## chlorine adatom defect on an unsupported 2H-WS2 monolayer with 2% in-plane biaxial tensile strain
r2SCAN+rVV10 results
lowest-energy charge state for a mid-gap Fermi level: 0.00 e